Calculated properties

Formula  Space group  Functional  Intrinsic carrier concentration n_i at T = 900 K [cm⁻³]
Ca₄SbPO  #107  HSE06+SOC  7.9e+14